Compound & Symmetry & Case & Functional & Remark & Result \\
\hline
tetragonal Sr$_{2}$ScS$_{3}$F & I4mm & at 4.5 GPa & revPBE & doubtful & hole effective mass m$_{h}$* harmonically averaged over directions 0.530 m_e \\
CdMgSSe & P3m1 & +0.5% uniaxial strain along [1-100] & PBE+D4 & - & hole effective mass m$_{h}$* harmonically averaged over directions 0.422 m_e \\
hexagonal ordered Cd$_{0.5}$Zn$_{0.5}$S & P6$_{3}$mc & -1% biaxial strain in the (10-10) plane & GLLB-SC & - & hole effective mass m$_{h}$* harmonically averaged over directions 0.541 m_e \\
SrAl2HfO6 & R32 & at 4 GPa & DFT-LDA & doubtful & hole effective mass m$_{h}$* harmonically averaged over directions 1.950 m_e \\
orthorhombic HInO$_{2}$ & Pmn2$_{1}$ & +1.5% uniaxial strain along [001] & DFT (PBEsol) & doubtful & hole effective mass m$_{h}$* harmonically averaged over directions 1.673 m_e \\
In2YAlN4 & P1 & - & r2SCAN meta-GGA & doubtful & hole effective mass m$_{h}$* harmonically averaged over directions 1.624 m_e \\
hexagonal ordered W$_{0.25}$Mo$_{0.75}$S$_{2}$ & P$\bar{6}$m2 & - & LAK & - & hole effective mass m$_{h}$* harmonically averaged over directions 0.766 m_e \\
hexagonal MoSeTe & P$\bar{6}$m2 & - & rev-vdW-DF2 & doubtful & hole effective mass m$_{h}$* harmonically averaged over directions 0.910 m_e \\
tetragonal ordered AlAs$_{0.5}$Sb$_{0.5}$ & P$\bar{4}$m2 & +1% biaxial strain in the (001) plane & DFT (PBEsol) & - & hole effective mass m$_{h}$* harmonically averaged over directions 0.178 m_e; strain energy E$_{s}$ 1.375 meV atom⁻¹; mean in-plane stress σ$_{∥}$ (positive = tensile) 0.894 GPa \\
ordered In0.5Ga0.5AlO3 & R3 & - & r2SCAN meta-GGA & doubtful & hole effective mass m$_{h}$* harmonically averaged over directions 1.652 m_e \\
trigonal Na$_{2}$PdC$_{2}$ & P$\bar{3}$m1 & +2% biaxial strain in the (0001) plane, other dimensions held & GLLB-SC & doubtful & hole effective mass m$_{h}$* harmonically averaged over directions 0.813 m_e \\
monoclinic ordered WS$_{1.25}$Se$_{0.75}$ & Cm & -0.5% uniaxial strain along [001] & GFN1-xTB (tight binding) & - & hole effective mass m$_{h}$* harmonically averaged over directions 1.349 m_e \\